altaite (PbTe), neutral tellurium on the lead site, Te-rich limit, 32-atom supercell
functional: PBEsol
remark: doubtful
formation energy E_f: 0.86 eV

Li2BaTa2O7 (I4/mmm, No. 139), neutral vacant lithium site, 24-site supercell, all Δμ = 0 relative to the elemental phases
functional: PBEsol
formation energy E_f: 4.96 eV

theta-Al2O3 (C2/m), neutral O vacancy (site 3 of 3), 30-atom cell, O-rich
functional: LDA
remark: doubtful: it includes the strain energy of another functional's geometry
formation energy E_f: 7.53 eV

PbGeO3 (C2/m), neutral Ne interstitial, 30-atom cell, from the pure elements
functional: PBEsol
formation energy E_f: 1.48 eV

ordered Mg0.5Zn0.5O (P3m1, No. 156), neutral vacant zinc site, in-plane strain: +1.5% biaxial, plane: (0001), cell size: 36 atoms, μ_i = μ_i(pure element)
functional: PBEsol
remark: doubtful: it includes the strain energy of another functional's geometry
formation energy E_f: 6.20 eV

Ag3Cu5O4 (Cm), neutral O vacancy (next to 4 Cu), 24-atom cell, from the pure elements
functional: PBEsol
remark: doubtful
formation energy E_f: 2.62 eV

CaMgSi (Pnma, No. 62), neutral magnesium on the silicon site, 24-site supercell, all Δμ = 0 relative to the elemental phases
functional: PBE+D3
remark: doubtful: it includes the strain energy of another functional's geometry
formation energy E_f: 2.31 eV

RuAl2B6 (R-3m), neutral Al vacancy, 36-atom cell, from the pure elements
functional: MACE-MPA-0 (machine-learned potential)
formation energy E_f: -0.22 eV

Sc3Y2N5 (I4/mmm, No. 139), neutral vacant nitrogen site (next to 6 Sc), 50-site supercell, all Δμ = 0 relative to the elemental phases
functional: r2SCAN+D3(BJ)
remark: doubtful: it includes the strain energy of another functional's geometry
formation energy E_f: 3.79 eV

Ga2PAs (P3m1), neutral Ga-on-P antisite, 36-atom cell, from the pure elements
functional: PBE
remark: doubtful: it includes the strain energy of another functional's geometry
formation energy E_f: 2.37 eV

rhombohedral BiAlO3 (R3c, No. 161), neutral vacant bismuth site, 40-site supercell, all Δμ = 0 relative to the elemental phases
functional: PBEsol
formation energy E_f: 5.92 eV

SnO2 (I4/m, No. 87), neutral vacant oxygen site (site 2 of 2), O-rich limit, 36-atom supercell
functional: PBE
remark: doubtful: it includes the strain energy of another functional's geometry
formation energy E_f: 3.32 eV